vdW-DF-cx predicts that Al4NAs3 [Amm2] (+2% biaxial strain in the (010) plane) (remark: doubtful: the average over energy may be far from the value at the Fermi level itself, and can even change the other way) has a D(E) averaged from about 0.2 eV below to about 0.2 eV above EF of 0.120 states/eV per atom. PET-MAD-S 1.6 (machine-learned potential) predicts that CuHf4Sc [P4/mmm, no. 123] has an elastic stiffness constant C44 of 59.93 GPa, a νH of 0.300, a longitudinal sound speed in the polycrystalline material of 3.452 km/s, a polycrystalline shear wave velocity of 1.844 km/s and a θD from the mean sound velocity of 222.7 K. r2SCAN predicts that Ta2Ru [I4/mmm] (remark: without LO-TO splitting) has a highest phonon wavenumber at q = 0 (without LO–TO splitting) of 204 cm^-1. WC predicts that InPt2Zn [Pmm2, no. 25] has a D(E) averaged from about 0.2 eV below to about 0.2 eV above EF of 0.272 states/eV per atom and an average Fermi velocity of 10.64 10⁵ m/s. PET-OMAD-S (machine-learned potential) predicts that MoZnSb [I4mm] has an average volume per atom of 16.7 Å3/atom. LDA gives NbTlBa2O6 [I4/m, no. 87] a frequency of the lowest Γ-point optical mode (negative values denote imaginary frequencies) of 41.48 cm^-1. PBEsol predicts that Pt2Nb5Ta3 [Amm2, no. 38] has a formation energy of -0.22 eV atom⁻¹. HSE06 gives InCuTi2 [P4/mmm, no. 123] (remark: doubtful) a net magnetic moment μ of 0.50 Bohr magnetons per atom. OFR2 predicts that Mg2CdZnS4 [Amm2] has a computed band gap of 2.38 eV. r2SCAN predicts that Hf2BiNaO6 [Imm2, no. 44] has an average electron effective mass of 0.61 m0. AM05 predicts that CdI2-type palladium ditelluride (uniaxially strained by -1.5% along [0001]) (remark: doubtful: the differences between the cells may be largely numerical noise or rounding; without LO-TO splitting) has a highest phonon wavenumber at q = 0 (without LO–TO splitting) of 177 cm^-1. vdW-DF-C09 predicts that SrCaSb [I4/mmm] (at 4 GPa) (remark: without LO-TO splitting) has a highest phonon wavenumber at q = 0 (without LO–TO splitting) of 235 cm^-1. r2SCAN gives Ta2WV2 [R-3m, no. 166] a D(E) averaged from about 0.2 eV below to about 0.2 eV above EF of 1.267 states/eV per atom, a polarization-averaged intraband plasma energy of 6.975 eV, an in-plane Drude plasma frequency of 7.055 eV, a ħω_p,c of 6.813 eV, a bulk resistivity × MFP, directional mean of 5.223 10⁻¹⁶ Ω m² and a basal-plane ρλ of 5.056 10⁻¹⁶ Ω m². HSE06 predicts that Sn3Si6C [Imm2, no. 44] (P = 1 GPa) has a D(E) averaged from about 0.2 eV below to about 0.2 eV above EF of 0.091 states/eV per atom. MACE-MPA-0+D3(BJ) (machine-learned potential) gives iodine trifluoride (IF3) [Cmc21, no. 36] (remark: doubtful: it relaxed to a cell whose proportions differ from the given one's by over 8%) a frequency of the lowest Γ-point optical mode (negative values denote imaginary frequencies) of 56.35 cm^-1. HSE06 gives Ba2LaPdO6 [Fm-3m] (remark: doubtful: it includes the strain energy of another functional's geometry) a formation energy of -2.01 eV atom⁻¹.